Calculated properties

hexagonal ordered Mg0.5Zn0.5O [P-6m2] | r2SCAN meta-GGA | unit-cell parameter a: 3.472 Å | unit cell dimension c: 4.276 Å | density: 4.527 g cm⁻³ | ⟨dNN⟩: 2.004 Å | shortest interatomic distance: 2.004 Å
trigonal SnPt3S2Se6 [P3m1], Sb substituting for Se (Sb_{Se}) (site 6 of 6), substitution level 1/24 | r2SCAN+D3(BJ) | unit-cell parameter a: 3.723 Å | unit cell dimension c: 21.48 Å | doped-site bond distance d_avg, averaged over the 3 nearest neighbours: 2.639 Å | relative change in volume per atom: -0.594 %
L10 NiFe(110) [P4/mmm], 3.5-Å-thick slab | r2SCAN meta-GGA | work function φ: 4.58 eV
monoclinic In3TeSeS [Cm] | PBE+D3(BJ) | average volume per atom: 30.5 Å3/atom
ordered CdI0.25Br1.25Cl0.5, 2D form | PET-OMat-S (machine-learned potential) (remark: doubtful: the cell and its end members may not have kept one structure) | E_mix (reference: Cd2I3Cl and Cd2Br3Cl sheets of the same type): 1.008 meV per atom
Bi4PO4Cl [C2/m] | DFT (PBE) | calculated band-gap energy: 0.47 eV
orthorhombic Fe7Ni [Cmmm], neutral Fe antisite on the Ni site (Fe_{Ni}), supercell of 32 atoms | DFT (PBEsol) | electronic DOS in a window of about ±0.4 eV centered on the Fermi energy: 1.018 states/eV per atom | spin polarisation near the Fermi level: 2.15 % | total spin magnetic moment of the cell: 69.05 μ_B | maximum spin magnetic moment on a single atom: 2.440 μ_B
Th2S3-type Ti2O3 [Pnma], (001) surface, 12.3 Å film | DFT (PBE) | work function φ: 3.52 eV [experiment: Ti2O3 (R-3c): work function 3.9 eV (single crystal, (10-12) face, UHV cleaved)]
monoclinic Mg3CdMnZnO6 [Cm] | DFT (PBEsol) | density: 4.373 g cm⁻³ | ⟨dNN⟩: 1.992 Å | unit-cell parameter a: 17.46 Å | cell parameter along the b axis: 3.321 Å | unit cell dimension c: 5.260 Å | ∠(a, c) of the conventional cell: 90.53 °
Cd3HgZn2Te6 [P1] | PET-MAD-S 1.6 (machine-learned potential) | average volume per atom: 32.8 Å3/atom
tetragonal ZrOS [P4/nmm], (100) surface, 19.9 Å film | r2SCAN+D3(BJ) | ionization potential: 6.09 eV
LaYTa2O8 [C2], Zr substituting for Y, 1 in 4 | r2SCAN meta-GGA | total spin magnetic moment of the cell: 1 μ_B | maximum spin magnetic moment on a single atom: 0.344 μ_B
PdAu, slab model of the (11-20) surface, approx. thickness: 7 Å, orientation: {110} (parent cubic basis) | r2SCAN meta-GGA | work function φ: 4.85 eV
alpha-Ti(0001) [P63/mmc], 6.9-Å-thick slab | DFT (PBEsol) | electronic DOS in a window of about ±0.2 eV centered on the Fermi energy: 2.059 states/eV per atom
monoclinic ordered GeS0.2Te0.8(010) [Cm], 8.3-Å-thick slab | DFT-LDA | calculated smallest direct gap: 0.910 eV
cubic PtPdSi(110) [F-43m], 6.1-Å-thick slab | DFT (PBEsol) | calculated band-gap energy: 0.00 eV
fluorite-type Al2Cu [Fm-3m] | DFT (PBEsol) | electronic DOS in a window of about ±0.2 eV centered on the Fermi energy: 0.281 states/eV per atom | average electron speed at the Fermi level: 11.47 10⁵ m/s
SiC [R3m], (11-20) surface, 4.6 Å film | r2SCAN meta-GGA | calculated band-gap energy: 0.00 eV [experiment: bulk SiC (6H, P63mc): band gap 3.03 eV (0 K, indirect)]
rock-salt InSe [Fm-3m], (110) surface, 10.5 Å film | WC | calculated band-gap energy: 0.00 eV [experiment: bulk InSe (ε and β): band gap 1.25 eV (298 K, direct, approximate)]
orthorhombic ordered Hf0.5Ti0.5Te5 [Amm2], 2D form, 2 monolayers | PBE+D3(BJ) (remark: doubtful) | electronic DOS in a window of about ±0.2 eV centered on the Fermi energy: 0.098 states/eV per atom
trigonal ordered Ta0.75Nb0.25S2 [P-3m1] | optB88-vdW (remark: doubtful: it includes the strain energy of another functional's geometry) | ΔHf: -1.28 eV atom⁻¹
hexagonal K3P(0001) [P63/mmc], 20.3-Å-thick slab | revPBE+D3(BJ) (remark: doubtful: it includes the strain energy of another functional's geometry) | γ_surf: 0.37 J m-2
Hg2Mg3ZnSe6 [P1] | MACE-MPA-0 (machine-learned potential) | bulk modulus: 44 GPa
CuPt-ordered In0.5Ga0.5Sb(11-20), 8.9-Å-thick slab | DFT (PBEsol) | ⟨dNN⟩: 2.689 Å | extent of the slab's atomic coordinates along the surface normal: 7.648 Å | shortest interatomic distance: 2.638 Å